According to HSE06, Hf on La's site next to N on O's site in hexagonal La2O3 in P-3m1 (charge +1, spin 1/2, on the O site with 6 La at a mean 2.73 Å, about C1 symmetry) (remark: this charge is never the stable one) has a net unpaired spin on all hafnium atoms combined of -0.01 electrons, a net unpaired spin on all lanthanum atoms combined of 0.05 electrons, a net unpaired spin on all nitrogen atoms combined of 0.85 electrons and a net unpaired spin on all oxygen atoms combined of 0.11 electrons.
According to ωB97M-V//ωB97X-D3(BJ) (ωB97X-V for some structures), the gas-phase silylation reaction WOF$_{4}$ + SiHCl$_{3}$ → WO(SiCl$_{3}$)F$_{3}$ + HF has an Eckart tunneling correction factor for the highest transition state at 100 °C of 2.6, an Eckart tunneling correction factor for the highest transition state at 200 °C of 1.8, an Eckart tunneling correction factor for the highest transition state at 300 °C of 1.5 and an Eckart tunneling correction factor for the highest transition state at 400 °C of 1.3.
According to r²SCAN with HSE06 band edges, interstitial Cl (Cl$_\text{i}$) in AlAs$_{8}$Ga$_{7}$ in F$\bar{4}$3m, no. 216 (alloy with an ordered atomic arrangement) (remark: a lower state may be missing) has a highest stable defect charge state of 1 e and a q$_{min}$ (lowest stable charge state) of -1 e.
According to r²SCAN on HSE06 geometries, Al incorporated on the Zr sublattice paired with F incorporated on the O sublattice (Al$_\text{Zr}$–F$_\text{O}$) in HfO$_{4}$Zr in Pc, no. 7 (polar orthorhombic phase, Hf and Zr in alternate (001) planes, charge -1, spin 1/2, on the O site with 1 Hf and 2 Zr at a mean 2.11 Å, about C1 symmetry, nucleus: Zr with 6 O at 2.08 to 2.44 Å and 1 F at 2.47 Å, with the most spin) (remark: hardly checked against measurements for such a metal; the orbital term is left out, and may be large; the isotropic part lacks core polarization; in a test radical the isotropic part was over 25% off the all-electron value) has a b(⁹¹Zr) (axial hf coupling, A∥ = a + 2b) of -10.7 MHz.
According to HSE06 (relaxed in HSE06), H at an interstitial site in amorphous In-Hf-Zn oxide (In:Hf:Zn = 3:1:2 at. ratio) (model 2 (145 atoms/cell)) (remark: a learned potential made the glass; the activation energy is too high, to judge by measurements on In-Ga-Zn oxides) has a long-range diffusion barrier relative to the most stable site, q = +1 of 1.18 eV.
At the harmonic transition-state theory on optB88-vdW//rev-vdW-DF2 level, the reaction HI* → H* + I* on Ru(0001) precovered with 1.3 cod per nm² (1.59 nm² cell, cod: 1,5-cyclooctadiene) (remark: the same calculation in rev-vdW-DF2 missed its lab check on clean surfaces' barriers; the saddle is mainly another motion than the bond's breaking) shows a decadic logarithm of the forward rate coefficient in s⁻¹ at 200 °C of 10.8, a decadic logarithm of the forward rate coefficient in s⁻¹ at 300 °C of 11.2, a decadic logarithm of the forward rate coefficient in s⁻¹ at 400 °C of 11.5 and a log10 of the reverse rate constant in s⁻¹ at 300 °C, per site at unit coverages of -8.4.
According to r²SCAN-D4/SMD//B3LYP-D4 with no outer waters, the aqueous conversion of [Au(C2H7NO)2(H2O)]³⁺ (square planar, singlet, ligand bound by 1 alcohol OH and 2 amine N, protonated at alcohol O and coordinated alcohol O) to [Au(C2H7NO)2(H2O)2]³⁺ (square planar, singlet, ligand bound by 2 amine N, protonated at alcohol O ×2) (balanced by liquid water; ligand, in any protonation state: ethanolamine) (remark: not checked against measurements) has a standard-state Gibbs free energy change (25 °C) of -0.9 kJ mol⁻¹.
At the r²SCAN+rVV10//rev-vdW-DF2 level, the reaction Rh(EtCp)(cod)* → Rh(EtCp)* + cod* on Rh(111) precovered with 1.3 (EtCp) per nm² (1.57 nm² cell, cod: 1,5-cyclooctadiene) (remark: the same calculation in rev-vdW-DF2 missed its lab check on clean surfaces' barriers; DFT didn't follow the whole path; the slab's lower magnetic state isn't used; the clean surface's value is doubtful) shows a transition-state destabilization relative to the clean surface, both energies referenced to the gas (positive = less stable) of 0.36 eV.
At the r²SCAN level, As incorporated on the Al sublattice (As$_\text{Al}$) in alpha-Al$_{2}$O$_{3}$ in R$\bar{3}$c, no. 167 (total magnetic moment 1 μB for q = +1 and 0 μB for q = 0) (remark: one charge is never the lowest (negative U)) shows a configuration coordinate displacement ΔQ for the +1/0 transition of 1.46 amu^½ Å and a maximum ionic displacement between the +1 and 0 charge states of 0.13 Å.
At the PBEsol on r²SCAN geometries level, V on Ta's site in amorphous Ru50Ta50 (mean over sites) (remark: not checked against measurements; a learned potential made the glass; only 1 site gave a value; sites were chosen for an easy hop of the host's atom) shows an energy barrier for hopping into an adjacent Ta vacancy of 0.52 eV.
According to LAK on r²SCAN geometries, an O atom (bonded to 1 In and 2 Ga; 3.62 Å from the defect) at interstitial H (charge -1; as H on metal; nearest metals In at 1.8 Å, In at 2.0 Å, Ga at 2.8 Å, Ga at 2.8 Å and In at 3.2 Å) in non-crystalline In-Ga oxide of metal composition In:Ga = 1:5 (remark: such values missed their lab check; a learned potential made the glass; usually not the lowest form at this charge; includes a lasting rearrangement of the glass) has a ¹⁷O C_Q of 4.90 MHz.
According to HSE06, B on Be's site next to Li on Be's site in wurtzite BeO in P63mc (in its lowest form at each charge) (remark: not checked against measurements) has a ΔE^f (q = 0, hydrostatic, ΔV/V$_{0}$ = -1.5%) of 37 meV, a ΔE^f (q = 0, hydrostatic, ΔV/V$_{0}$ = +1.5%) of -39 meV, a ΔE$_{form}$ (-2% biaxial strain, (001) plane, q = 0) of 101 meV, a ΔE$_{form}$ (+2% biaxial strain, (001) plane, q = 0) of -129 meV, a strain-induced shift in formation energy for the lowest-energy defect orientation, uniaxial stress along [100], -1% strain, q = 0 of 13 meV and a strain-induced shift in formation energy for the lowest-energy defect orientation, uniaxial stress along [100], +1% strain, q = 0 of -37 meV.
At the r²SCAN with a full core hole level, an O atom (neighbours Ga at 1.83 Å (which has 4 O), Ga at 1.85 Å (4 O), In at 2.24 Å (5 O); 2.34 Å from the defect) at an O vacancy (charge +2; the missing O was bonded to 2 Ga and 1 Zn; nearest metals Ga at 2.1 Å, Ga at 2.4 Å, Ga at 2.8 Å, Ga at 3.0 Å and Zn at 3.2 Å) in amorphous In-Ga-Zn-O (In:Ga:Zn = 1:4:1) (remark: such values missed their lab check; a learned potential made the glass) shows an O K-edge XANES onset shift (same atom, with defect minus without) of 0.34 eV and a change in oxygen K-edge X-ray absorption centroid energy from that of the same atom without the defect of -0.29 eV.
At the DD-r²SCAN level, Fe incorporated on the Si sublattice (Fe$_\text{Si}$) in 4H-CSi (at the h site of Si, total magnetic moment 3 μ_B for q = +1 and 4 μ_B for q = 0) (remark: the spin is unsure; such values missed their lab check) shows an E$_{rel}$ (q = +1, from the q = 0 geometry) of 0.28 eV, a Huang–Rhys S of the final charge state +1 after a vertical transition at the geometry of charge state 0 of 4.1, an accepting-mode phonon energy ħΩ for charge state +1, along the +1/0 configuration coordinate of 57 meV, an E$_{rel}$ (q = 0, from the q = +1 geometry) of 0.31 eV, a Huang–Rhys S of the final charge state 0 after a vertical transition at the geometry of charge state +1 of 4.3 and an accepting-mode phonon energy ħΩ for charge state 0, along the +1/0 configuration coordinate of 62 meV.
According to rev-vdW-DF2, Al-terminated Al$_{3}$Ti(110) with one Ti atom 4.0 Å below the surface replaced by Zr has a signed vertical distance of Zr above the clean slab's top atoms of -3.98 Å, an off-site relaxation distance of zirconium of 0.04 Å, a shortest d(Zr–Al) of 2.76 Å, a Zr Bader charge of 0.66 e and a maximum displacement of the host atoms of 0.11 Å.
According to r²SCAN, substitutional N paired with interstitial C (N$_\text{Si}$–C$_\text{i}$) in diamond cubic Si in Fd$\bar{3}$m, no. 227 (total magnetic moment 1 μB for q = 0 and 0 μB for q = -1) (remark: such values missed their lab check) has an emission FWHM at 0 K for hole capture in charge state -1 of 0.16 eV.